First-principles data

Q: What does DFT (PBE) give for a (010)-oriented slab of Zr3RuW2Si3 (t_film ≈ 12 Å, surface ∥ parent {10-10}_hex, C replacing the outermost Si)?
A: The work function is 3.49 eV.